Calculated properties

Within r2SCAN+rVV10, a C atom (bonded to H, 2 C and O) of intact adsorbed iPrOH on p(2×2) asymmetric-dimer phase of clean Si0.5Ge0.5(100) (coverage 0.82 per nm²) (remark: one random arrangement of the alloy) is found to have an interatomic distance between bonded C and H atoms of 1.09 angstrom, a lower end of the C–C bond-length range of 1.50 angstrom, a maximum C–C bond length of 1.51 angstrom, an interatomic distance between bonded C and O atoms of 1.51 angstrom and a vertical distance above the highest heavy atom of the adsorbate-free surface of 1.3 angstrom.
Within r2SCAN+rVV10, a C atom (bonded to H, O and 2 C; one of 4 alike) of intact adsorbed Ti(OiPr)4 on clean Mo(110) (coverage 0.65 per nm²) is found to have an interatomic distance between bonded C and H atoms of 1.10 angstrom, an interatomic distance between bonded C and O atoms of 1.43 angstrom, a r(C-C) of 1.51 angstrom and a vertical distance above the highest heavy atom of the adsorbate-free surface of 3.3 angstrom.
Within r2SCAN+rVV10, a C atom (bonded to H, C and N; one of 2 alike) of intact adsorbed pyridine on bare Si(111), with adatoms and rest atoms (2×2) (coverage 0.65 per nm²) (remark: the real surface's full reconstruction is left out) is found to have an interatomic distance between bonded C and H atoms of 1.08 angstrom, a r(C-C) of 1.34 angstrom, an interatomic distance between bonded C and N atoms of 1.41 angstrom and a vertical distance above the highest heavy atom of the adsorbate-free surface of 1.2 angstrom.
A C atom (bonded to H and 2 C; one of 3 alike) of intact adsorbed pyridine on fluorinated anatase TiO2(101), with 5.2 terminal F and 5.2 bridging F per nm² (coverage 0.86 per nm²) was studied in r2SCAN+rVV10, where its interatomic distance between bonded C and H atoms equals 1.08 angstrom, its lower end of the C–C bond-length range equals 1.38 angstrom, its maximum C–C bond length equals 1.39 angstrom and its vertical distance above the highest heavy atom of the adsorbate-free surface equals 2.6 angstrom.